Calculations on CdAu2GeS4 (Pmn21, #31) with r2SCAN-L (remark: doubtful: it includes the strain energy of another functional's geometry) yield a formation energy of -0.31 eV per atom.

With BEEF-vdW, we obtain for Al2Ta5W (P-4m2, #115) (remark: doubtful: it includes the strain energy of another functional's geometry) a formation energy of -0.10 eV per atom.

With rMS-RPBEl, we obtain for Pt5Se8Te2 (P3m1) (remark: doubtful: it includes the strain energy of another functional's geometry) a formation energy of -0.31 eV per atom.

With PBEsol, we obtain for Sn4NiPd2 (R-3m, #166) a formation energy of -0.40 eV per atom.

With vdW-DF-C09, we obtain for Al6Cu3Co (P3m1, #156) (remark: doubtful: it includes the strain energy of another functional's geometry) a formation energy of -0.28 eV per atom.

Calculations on Sc3GaN3As (P3m1, #156) with RPA@r2SCAN yield a formation energy of -1.04 eV per atom.

Calculations on FeAsP (P2/m, #10) with SCAN+rVV10 yield a formation energy of -0.34 eV per atom.

Calculations on Cu5Co3Ti8 (P4mm, #99) with SevenNet-0 (machine-learned potential) yield a formation energy of -0.18 eV per atom.

Calculations on AlAgPtCu (F-43m, #216) with HSE06 yield a formation energy of -0.24 eV per atom.

With LDA, we obtain for CdPb3Se4 (Amm2, #38) (remark: doubtful: it includes the strain energy of another functional's geometry) a formation energy of -0.42 eV per atom.

With HSE06, we obtain for Co3WMn (Cc, #9) (remark: doubtful: it includes the strain energy of another functional's geometry) a formation energy of 0.38 eV per atom.

With PET-MAD-S 1.6 (machine-learned potential), we obtain for AlTa2HfC4 (P1, #1) (P1 order with 50% unlike pairs) a formation energy of -0.62 eV per atom.